| Crystal | Functional | Remark | Result |
|---|---|---|---|
| intergranular diffusion of Ni along the Σ5 (210)[001] symmetrical tilt boundary in fcc Cu | RPBE | the same calculation in r2SCAN missed its lab check | relative energy of substitutional Ni, referenced to the most stable Ni state there 0.00 eV; energy of the Ni_Cu–v_Cu pair above the most favourable Ni configuration there 0.37 eV; relative energy of the Ni interstitial or interstitialcy, referenced to the most stable Ni state there 0.27 eV |
| GB diffusion of Ni in fcc Ag, Σ9 (221)[1-10] symmetric tilt boundary | RPBE | the same calculation in r2SCAN missed its lab check | relative energy of substitutional Ni, referenced to the most stable Ni state there 0.00 eV; relative energy of the Ni interstitial or interstitialcy, referenced to the most stable Ni state there 0.18 eV |
| diffusion of Ni within the plane of the Σ3 (111)/[1-10] symmetric tilt GB of FCC Al | RPBE | the same calculation in r2SCAN missed its lab check | relative energy of substitutional Ni, referenced to the most stable Ni state there 0.00 eV; energy of the Ni_Al–v_Al pair above the most favourable Ni configuration there 0.55 eV; relative energy of the Ni interstitial or interstitialcy, referenced to the most stable Ni state there 0.80 eV |
| Ni diffusion along the Σ9 (114)[1-10] symmetric tilt grain boundary in bcc W | r2SCAN meta-GGA | this method missed its lab check | relative energy of substitutional Ni, referenced to the most stable Ni state there 0.00 eV; energy of the Ni_W–v_W pair above the most favourable Ni configuration there 1.83 eV; relative energy of the Ni interstitial or interstitialcy, referenced to the most stable Ni state there 0.06 eV |